Computed values

Calculations on N4 O1 S1 Ti4 (Cm) with r2SCAN yield an electron effective mass m* of 1.02 m_0.